{"formula": "Ti2Rh4SiGe", "sg": "Cmmm", "xc": "OFR2", "remark": "doubtful: the cell and its end members may not have kept one structure", "energy of mixing from TiRh2Si and TiRh2Ge in the I4/mmm structure [meV/atom]": 1.659}